First-principles data

lead hafnate (R3m), -0.75% biaxial strain in the (0001) plane | HSE | strain along the (0001) plane normal: 0.616 %
HfSnO3 (R3m), -1.5% biaxial strain in the (0001) plane | r²SCAN | strain along the (0001) plane normal: 1.524 %
Ga2CrS4 (P-3m1), -1.5% biaxial strain in the (0001) plane | r²SCAN+rVV10 | strain along the (0001) plane normal: 0.915 %
ZnMgSe2 (R3m), -3.6% biaxial strain in the (0001) plane | r²SCAN | strain along the (0001) plane normal: 2.564 %
Cd5Sn3Se8 (R-3m), +1.5% biaxial strain in the (0001) plane | r²SCAN | strain along the (0001) plane normal: -1.529 %
GaIn3Sc3N7 (R3m), +0.5% biaxial strain in the (0001) plane | r²SCAN | strain along the (0001) plane normal: -0.232 %
Sc2TeS (P63/mmc), -3.6% biaxial strain in the (0001) plane | r²SCAN | strain along the (0001) plane normal: 2.927 %
GaIn3ScN5 (R3m), -2.25% biaxial strain in the (0001) plane | HSE | strain along the (0001) plane normal: 1.413 %
AlB2-type scandium diboride, +0.8% biaxial strain in the (0001) plane | GGA-PBEsol | strain along the (0001) plane normal: -0.298 %
B8 magnesium telluride, +0.5% biaxial strain in the (0001) plane | r²SCAN | strain along the (0001) plane normal: -0.258 %
Li3NbS3Te (R3m), +1% biaxial strain in the (0001) plane | r²SCAN | strain along the (0001) plane normal: -1.084 %
Zn5MgS3Se3 (P3m1), +2.4% biaxial strain in the (0001) plane | r²SCAN | strain along the (0001) plane normal: -1.471 %
B2Al4P5As (P3m1), -0.75% biaxial strain in the (0001) plane | HSE | strain along the (0001) plane normal: 0.324 %
bismuth oxysulfide (P-3m1), -1% biaxial strain in the (0001) plane | HSE | strain along the (0001) plane normal: 0.997 %
potassium phosphide (P63/mmc), +3.6% biaxial strain in the (0001) plane | r²SCAN | strain along the (0001) plane normal: -0.877 %
rhombohedral graphite (carbon) (R-3m), -1.6% biaxial strain in the (0001) plane | r²SCAN+rVV10 | strain along the (0001) plane normal: -0.421 %
GaBAs2 (P3m1), +1.2% biaxial strain in the (0001) plane | r²SCAN | strain along the (0001) plane normal: -0.284 %
TlSbTeO6 (P312), -2% biaxial strain in the (0001) plane | r²SCAN | strain along the (0001) plane normal: 1.935 %
Al2GaIn3N6 (P3m1), -2.4% biaxial strain in the (0001) plane | HSE | strain along the (0001) plane normal: 1.385 %
diyttrium carbide electride (R-3m), +0.8% biaxial strain in the (0001) plane | r²SCAN | strain along the (0001) plane normal: -0.304 %
LiAgNaSb (P63mc), -0.5% biaxial strain in the (0001) plane | r²SCAN | strain along the (0001) plane normal: 0.146 %
TiMo2Si2C5 (R3m), -2% biaxial strain in the (0001) plane | r²SCAN | strain along the (0001) plane normal: 1.395 %
CuCeGe (P63/mmc), -0.8% biaxial strain in the (0001) plane | GGA-PBEsol | strain along the (0001) plane normal: 1.379 %
Al2PAs (P3m1), -1.2% biaxial strain in the (0001) plane | r²SCAN | strain along the (0001) plane normal: 0.551 %